DFT results

## trigonal Co1 Ge1 O6 Ru1 (space group P3̄1c)
r2SCAN+U results
mean Co Bader volume: 8.9 Å3
mean Ge Bader volume: 6.0 Å3
mean Ru Bader volume: 9.4 Å3
mean O Bader volume: 11.2 Å3